First-principles data

When a V_O–2H complex near the a-SiO₂/a-InGaZnO₄ interface in model 2 (within non-crystalline InGaZnO₄, 1.2 Å from interface no. 1) is calculated with HISS (remark: one site in one model; a metastable level in HSE06; the passivant doesn't stay bonded at the defect; includes a wider rearrangement of the stack; the same calculation in HSE06 missed its lab check), the transition level above valence band of amorphous InGaZnO4 (+3/+2) is 1.77 eV.